First-principles data

| formula | symmetry | functional | remark | energy of mixing from Ta5WRu6 and Ti5WRu6 in the Immm structure [meV/atom] |
|---|---|---|---|---|
| intermetallic Ta₂Ti₃WRu₆ | Immm | r²SCAN+rVV10+SOC | doubtful: it includes the strain energy of another functional's geometry | 41.37 |